HfPt2S2Se4 (Cm) / rev-vdW-DF2 (remark: doubtful) / hole mass (harmonic mean over directions): 0.763 m_e
Cd2InSbO6 (R3), +2.25% axial strain along [0001] at fixed cross-section / sX-LDA / calculated band gap: 2.07 eV
NiCuAl2 (P4/mmm) / GGA-PBEsol / elastic Debye temperature: 495.4 K
CoPd2PtGe8 (C2) / PET-OMat-S (machine-learned potential) / formation energy: -0.21 eV/atom
B4N2PBi (Cm) / r²SCAN / formation energy: 0.03 eV/atom
In6P4AsSb (P3m1), -3% biaxial strain in the (0001) plane / r²SCANh / calculated band gap: 0.28 eV
Si7C (Pm), +3% biaxial strain in the (100) plane, other dimensions held / MS-B86bl / density of states within about 0.2 eV of the Fermi level: 0.042 states/eV per atom
BaGa2B2O7 (Cmcm) / DFT-LDA (remark: doubtful) / hole mass (harmonic mean over directions): 2.291 m_e
LiScTaCoCu2Al3 (Pm), -0.8% (001) biaxial strain / HSE / volume: 15.0 Å³/atom
Pb4HfZr3S12 (Pm) / B1WC / calculated band gap: 2.19 eV
Mg2CdS2Te (Cmc2_1), +1.5% (001) biaxial strain / GGA-PBEsol / calculated smallest direct gap: 2.110 eV
PbHgSSe (P3m1) / GLLB-SC / calculated band gap: 1.14 eV